* NaPb2LaSnSe5 in Cm: DFT (r2SCAN) heat of formation -1.15 eV per atom
* PaGeTe in P4/nmm: optB86b-vdW heat of formation -0.70 eV per atom
* Cs-Zn-Pb compound Cs2ZnPb in Cmcm: hybrid DFT (HSE06) heat of formation -0.16 eV per atom
* BaLaThAu3Bi4 in Cc: DFT (r2SCAN) heat of formation -0.83 eV per atom
* zinc technetium oxide ZnTcO3 in Pca2_1: DFT (r2SCAN) heat of formation -1.60 eV per atom
* CoAl(BO3)2 in P2/c: DFT (r2SCAN) heat of formation -2.42 eV per atom
* HgGa2SiP4 in I-42m: hybrid DFT (HSE06) heat of formation -0.33 eV per atom
* Al2SiSe in I-42d: DFT (r2SCAN) heat of formation -0.37 eV per atom
* TiO2 in Pbcn: r2SCANh heat of formation -3.35 eV per atom; vs measured: TiO2 (phase not stated): formation enthalpy -226 kcal/mol (298 K)
* SrTiSiO5 in C2/c: HSE06+D3 heat of formation -3.23 eV per atom
* Bi2O2S in Pnnm: DFT (r2SCAN) heat of formation -1.04 eV per atom
* RbBiInCl6 in F-43m: DFT (r2SCAN) heat of formation -1.37 eV per atom
* HfTaNbON4 in Cmc2_1: DFT (r2SCAN) heat of formation -1.77 eV per atom
* rubidium copper oxide RbCuO in R-3c: r2SCAN+U heat of formation -1.03 eV per atom
* NiBi2 in Fm-3m: r2SCAN+rVV10 heat of formation 0.09 eV per atom
* TlInF6 in P21/m: DFT (r2SCAN) heat of formation -2.39 eV per atom
* strontium platinum antimonide SrPtSb in P-6m2: DFT (r2SCAN) heat of formation -1.08 eV per atom
* PbSnSe4 in P4122: DFT (r2SCAN) heat of formation -0.26 eV per atom
* gallium iridium selenide GaIrSe3 in Pnma: r2SCAN+rVV10 heat of formation -0.51 eV per atom
* iridium vanadium oxide IrVO4 in C2/m: r2SCAN+U heat of formation -1.67 eV per atom
* β-NiAl: DFT (r2SCAN) heat of formation -0.68 eV per atom; vs measured: formation enthalpy -120 kJ/mol (B2)
* ReMnB2 in Amm2: DFT (r2SCAN) heat of formation -0.37 eV per atom
* Cu-Be-Al compound CuBe4Al in F-43m: DFT (r2SCAN) heat of formation -0.09 eV per atom
* hafnium tin sulfide HfSnS3 in Pnma: r2SCAN+rVV10 heat of formation -1.26 eV per atom